Calculated properties

orthorhombic ordered Hf0.5Zr0.5O2 in Cmmm; GGA-PBEsol; longest distance from O to its first shell of neighbours 2.100 Å
orthorhombic AuCuO in Cmme, at 6 GPa; DFT-LDA; longest distance from O to its first shell of neighbours 2.009 Å; change in volume -5.394 %
Ta3SbO10 in Pmm2; GGA-PBEsol; longest distance from O to its first shell of neighbours 2.218 Å
orthorhombic ordered Sn0.5Si0.5O2 in C222_1, -1% (001) biaxial strain; GGA-PBEsol; longest distance from O to its first shell of neighbours 1.646 Å
β-HfMo2O8 in C2/c, -1% biaxial strain in the (001) plane; GGA-PBEsol; longest distance from O to its first shell of neighbours 2.400 Å; strain normal to the (001) plane 0.741 %
orthorhombic Li2MnNbO4 in Imma; GGA-PBE; longest distance from O to its first shell of neighbours 2.270 Å
NaCo5O3F5 in Cm, +1.5% uniaxial strain along [010]; GGA-PBE (remark: not the ground state); longest distance from O to its first shell of neighbours 2.064 Å; mean transverse strain -0.427 %
monoclinic SrHfTa2O8 in Cm, -1.5% (001) biaxial strain; GGA-PBEsol; longest distance from O to its first shell of neighbours 2.094 Å; strain normal to the (001) plane 0.135 %
orthorhombic ordered Nb0.75Ta0.25O2 in C222, at 4 GPa; r2SCAN meta-GGA; longest distance from O to its first shell of neighbours 2.211 Å; change in volume -2.302 %
RuNbO4 in Cmmm, at 10 GPa; GGA-PBE; longest distance from O to its first shell of neighbours 2.008 Å; change in volume -4.385 %
orthorhombic Ce2HfO6 in Immm; GGA-PBEsol; longest distance from O to its first shell of neighbours 2.819 Å
orthorhombic tridymite (SiO2) in C2221, -1% biaxial strain in the (001) plane; GGA-PBEsol; longest distance from O to its first shell of neighbours 1.622 Å; strain normal to the (001) plane 0.052 %
orthorhombic BaPbSn2O6 in Amm2, +1% (001) biaxial strain; GGA-PBEsol; longest distance from O to its first shell of neighbours 2.083 Å; strain normal to the (001) plane -0.669 %
HfTiO4 in Pc, +3.6% uniaxial strain along [010], other dimensions held; GGA-PBE (remark: doubtful: the result may have an error that comes from the set-up or the analysis); longest distance from O to its first shell of neighbours 2.212 Å
orthorhombic ordered Ta0.5Nb0.5O2 in Cmmm; GGA-PBEsol; longest distance from O to its first shell of neighbours 2.069 Å
orthorhombic AuO2 in Cmcm, -0.8% axial strain in the [100] direction; PBE+D3(BJ); longest distance from O to its first shell of neighbours 1.984 Å; mean transverse strain 0.480 %
MgCoO2 in Pmn21, -1% biaxial strain in the (010) plane; GGA-PBEsol; longest distance from O to its first shell of neighbours 1.969 Å; strain normal to the (010) plane 1.228 %
sinoite (Si2N2O), +1% (001) biaxial strain; GGA-PBEsol; longest distance from O to its first shell of neighbours 1.639 Å; strain normal to the (001) plane -0.309 %
orthorhombic K2Sr3La2O7 in Immm, +2.4% axial strain in the [100] direction; GGA-PBEsol; longest distance from O to its first shell of neighbours 2.878 Å; mean transverse strain -0.639 %
WMoO6 in Pmc21, +1% biaxial strain in the (001) plane; rev-vdW-DF2; longest distance from O to its first shell of neighbours 2.079 Å; strain normal to the (001) plane -1.500 %
gamma-Li3VO4, +3% axial strain in the [001] direction; r2SCAN meta-GGA; longest distance from O to its first shell of neighbours 1.953 Å; mean transverse strain -0.733 %
monoclinic ordered Zr0.25Ti0.75O2 in P2/m, -3% (010) biaxial strain; r2SCAN meta-GGA; longest distance from O to its first shell of neighbours 2.062 Å; strain normal to the (010) plane 2.288 %
orthorhombic NbW3O8 in Cmmm; GGA-PBEsol; longest distance from O to its first shell of neighbours 2.074 Å
BaTiO3 in Amm2, -1% biaxial strain in the (001) plane; GGA-PBE; longest distance from O to its first shell of neighbours 1.986 Å; strain normal to the (001) plane 0.532 %